First-principles data

| Crystal | Space group | Functional | Remark | Energy of mixing from Cu2MoTe4 and Ag2MoTe4 in the P-42m structure [meV/atom] |
|---|---|---|---|---|
| Cu3AgMo2Te8 | F222 | SG4 | doubtful: it includes the strain energy of another functional's geometry | 0.974 |